clean TiN(100) slab, surface Ti atom (bonded to 5 N, and to Cl of the adsorbate; 0.1 Å below the adsorbate-free surface's top heavy atom; one of 3 alike) beside the adsorbed product of the step ZrCl4 → ZrCl3* + Cl*, at a coverage of 0.86/nm²; r²SCAN+rVV10 (remark: the product may have lower forms); shortest Ti–N bond length: 2.05 Å; longest Ti–N bond length: 2.21 Å; surface–adsorbate Ti–Cl bond length: 2.69 Å